bare β-Si3N4(10-10), surface Si atom (bonded to 3 N, and to C of the adsorbate; 0.3 Å above the adsorbate-free surface's top heavy atom) beside reacted aniline (split into C6H6N (on Si) and H (on N)), coverage 0.76 per nm² / HSE06 ΔSCF on r2SCAN+rVV10 geometries (remark: its lab check passed, but had no case like this; other products may be lower) / binding energy Eb of the silicon 2p3/2 level with respect to the vacuum level of the surface without adsorbates (calibrated to one measured line) 108.01 eV / ΔBE(Si 2p3/2) vs. the substrate peak 0.58 eV